DFT results

compound, space group, case, theory, remark, result
Rh2Ni2AsP, P4mm, "neutral Rh-on-As antisite, 24-atom cell", AM05, -, spin polarization P close to the Fermi level -5.10 %; total magnetic moment per cell 1.969 μ_B; maximum atom-resolved spin moment 0.671 μ_B
TaNbWVS8, Pmm2, -, r2SCAN+D3(BJ)-ATM, doubtful, spin polarization P close to the Fermi level -20.94 %
MnNi3 (100) surface, "I4/mmm, no. 139", 3.5 Å thick, DFT (PBEsol), not the ground state; doubtful, spin polarization P close to the Fermi level -63.58 %
PuRu3C, "Pm-3m, no. 221", "Hf on the Pu site, doped with 25% hafnium", DFT (PBEsol), -, spin polarization P close to the Fermi level 70.82 %